According to DFT (r2SCAN), K₁₀PdPtAg₂O₄ (space group I4/mmm, tetragonal) has a ΔH_f of -0.75 eV atom⁻¹. At the DFT (r2SCAN) level, Sc₅Ir₄In (space group P4/mmm, tetragonal) shows a ΔH_f of -1.03 eV atom⁻¹. According to DFT (PBEsol), BaSrMgS₂Br₂ (space group Cmcm, orthorhombic) has a ΔH_f of -2.00 eV atom⁻¹. At the DFT (PBEsol) level, CsBr₂ (space group I4/mmm, tetragonal) shows a ΔH_f of -1.41 eV atom⁻¹. At the r2SCAN+D4 level, La₂O₃ (space group R3̄c, rhombohedral) shows a ΔH_f of -3.69 eV atom⁻¹. Measurements on La2O3 (A-type, P-3m1) find a formation enthalpy of -1793.7 kJ/mol (298 K). At the BEEF-vdW level, MgMnSi (space group P4/nmm, tetragonal) (remark: doubtful: it includes the strain energy of another functional's geometry) shows a ΔH_f of -0.24 eV atom⁻¹. According to r2SCAN+D3(BJ)-ATM, Mg₁₁YCu (space group C2/m, monoclinic) has a ΔH_f of -0.04 eV atom⁻¹. At the OFR2 level, KMgSbBr₆ (space group P312, trigonal) shows a ΔH_f of -1.38 eV atom⁻¹. According to PBEsol+D3, an atomically thin sheet of As₂Se₃ (space group C2/m, monoclinic) (1 layer) (remark: doubtful: it includes the strain energy of another functional's geometry) has a ΔH_f of 0.00 eV atom⁻¹. According to LAK, Na₂TiO₃ (space group C2/c, monoclinic) (remark: doubtful: it includes the strain energy of another functional's geometry) has a ΔH_f of -2.75 eV atom⁻¹. Measurements on Na2TiO3 (phase not stated) find a formation enthalpy of -1591.2 kJ/mol (298 K). At the PET-MAD-S 1.6 (machine-learned potential) level, KAg₃F₆ (space group Cmmm, orthorhombic) shows a ΔH_f of -1.63 eV atom⁻¹. According to MACE-MPA-0 (machine-learned potential), Zr₆ON (space group P312, trigonal) has a ΔH_f of -1.17 eV atom⁻¹. According to MACE-MPA-0 (machine-learned potential), Co₆GaAl₅ (space group Cmmm, orthorhombic) has a ΔH_f of -0.55 eV atom⁻¹. At the rSCAN level, SrHgO₂ (space group R3̄m, rhombohedral) (remark: doubtful: it includes the strain energy of another functional's geometry) shows a ΔH_f of -1.85 eV atom⁻¹. At the r2SCAN+D3(BJ) level, LuClBr₂ (space group C2/m, monoclinic) shows a ΔH_f of -2.39 eV atom⁻¹. According to PET-OMat-S (machine-learned potential), WTi3C4 (space group I4/mmm) has a ΔH_f of -0.73 eV atom⁻¹. According to PET-OMat-S+D3(BJ) (machine-learned potential), a sheet of Ta2S has a ΔH_f of -0.54 eV atom⁻¹. At the DFT (r2SCAN) level, RbKMoCl₄Br₂ (space group C2, monoclinic) shows a ΔH_f of -1.62 eV atom⁻¹. According to optB88-vdW, SrLaSi3 (space group Cmcm) (remark: doubtful: it includes the strain energy of another functional's geometry) has a ΔH_f of -0.58 eV atom⁻¹. At the rVV10 level, an atomically thin sheet of ScSiSe₃ (space group R3̄, rhombohedral) (1 layer) shows a ΔH_f of -0.94 eV atom⁻¹. At the optB88-vdW level, Cd3ZnS3Se (space group Cm) (remark: doubtful: it includes the strain energy of another functional's geometry) shows a ΔH_f of -0.76 eV atom⁻¹. At the MS-PBEl level, TaPt₂ (space group Cmcm, orthorhombic) (remark: doubtful: it includes the strain energy of another functional's geometry) shows a ΔH_f of -0.79 eV atom⁻¹. At the BEEF-vdW level, GdPdSn (space group P6̄2m, hexagonal) (remark: doubtful: it includes the strain energy of another functional's geometry) shows a ΔH_f of -0.86 eV atom⁻¹. According to DFT (PBEsol), MgIn₇La₄Pt₂Li₂ (space group P1, triclinic) has a ΔH_f of -0.56 eV atom⁻¹.